First-principles data

[rVV10] Sn3S3Se2Te (space group P1), Sb substituting for Te, 1 in 4: substitution energy = 0.04 eV
[r2SCAN+rVV10] Ta2NbWSe8 (space group Pmm2), nitrogen replacing selenium (N_{Se}) (next to 1 Ta and 2 W), site fraction 1/16: density of states within about 0.4 eV of the Fermi level = 0.498 states/eV per atom
[PBEsol+DMFT] TaV3Te8 (space group R-3m): largest lasting moment of a d shell in the paramagnet = 1.367 μB, largest instantaneous moment of a d shell = 2.269 μB, mass enhancement of the quasiparticles = 2.377
[DFT-PBEsol] Sc4As3Te (space group Cmmm), Zr substituting for Sc (next to 5 As and 1 Te), 1 in 16: density of states within about 0.4 eV of the Fermi level = 0.327 states/eV per atom
[HSEsol] Fe2Co2PtNi(10-10) surface (space group P-3m1), t_film = 3.5 Å (remark: doubtful: it includes the strain energy of another functional's geometry): surface energy = 2.37 J/m²
[DFT-HSE06] K2NiCl4(001) surface (space group I4/mmm), t_film = 15.0 Å: calculated band gap = 3.14 eV
[vdW-DF3-opt1] wurtzite-stannite Cu2CdGeS4, mercury replacing cadmium (Hg_{Cd}), site fraction 1/4 (remark: doubtful: it includes the strain energy of another functional's geometry): substitution energy = 0.95 eV
[DFT-r2SCAN] Li2HgHF6 (space group C2/m), neutral fluorine vacancy (V_{F}) (next to 1 Hg and 2 Li), calculated in a cell of 30 atoms: density of states within about 0.4 eV of the Fermi level = 0.182 states/eV per atom
[SevenNet-0 (machine-learned potential)] RuFeRhGa (space group F-43m): longitudinal speed of sound in a polycrystal = 4.840 km/s, transverse speed of sound in a polycrystal = 1.527 km/s, elastic Debye temperature = 216.5 K
[SevenNet-l3i5 (machine-learned potential)] InGa2AsSb2 (space group P3m1), neutral As-on-Sb antisite (next to 4 Ga), 24-atom cell, from the pure elements: formation energy = -0.24 eV
[DFT-HSE06] Ta2WMn (space group Fm-3m): bulk modulus = 249 GPa
[DFT-r2SCAN] MnGaGe (space group P4/nmm), arsenic replacing germanium (As_{Ge}), site fraction 1/8: density of states within about 0.4 eV of the Fermi level = 0.440 states/eV per atom, spin polarisation near the Fermi level = -25.01 %, net spin moment of the cell = 25.54 μB, largest spin moment on one atom = 3.421 μB
[DFT-r2SCAN] RbTl2TaSe4 (space group I-42m): volume = 33.1 Å³ per atom
[HISS] BaCaAuO2Cl (space group P2/m): volume = 22.3 Å³ per atom
[MACE-MPA-0 (machine-learned potential)] Ga2AlNAs2 (space group Cm): formation energy = -0.35 eV per atom
[HSEsol] Hf5TaC6(010) surface (space group C2/m), t_film = 4.9 Å: work function = 3.56 eV
[MACE-MPA-0 (machine-learned potential)] Li2MgCoF6 (space group R3): shear modulus (Hill average) = 37.99 GPa, Young's modulus (Hill average) = 95.25 GPa, elastic constant C11 = 117.4 GPa, elastic constant C12 = 38.77 GPa, elastic constant C13 = 39.03 GPa, elastic constant C33 = 111.8 GPa
[WC] La3P2S (space group P-3m1): density of states within about 0.2 eV of the Fermi level = 0.307 states/eV per atom
[r2SCAN+SOC] K2VBr6(110) surface (space group C2/m), t_film = 11.7 Å: calculated band gap = 0.62 eV
[rev-vdW-DF2] In2Te2S3 (space group C2/m): calculated band gap = 0.27 eV
[BEEF-vdW] La3InSn3 (space group P-1), neutral lanthanum vacancy (V_{La}) (8-fold site), calculated in a cell of 28 atoms: density of states within about 0.4 eV of the Fermi level = 0.727 states/eV per atom
[DFT-PBEsol] GeTe2(110) surface (space group I-42d), t_film = 6.2 Å: work function = 4.62 eV
[DFT-PBEsol] BaCaCu2Si2 (space group P-3m1): bulk modulus = 62 GPa
[r2SCAN+SOC] Hf2V2C3 (space group C2/m), yttrium replacing hafnium (Y_{Hf}), site fraction 1/10 (remark: doubtful: it includes the strain energy of another functional's geometry): substitution energy = 1.37 eV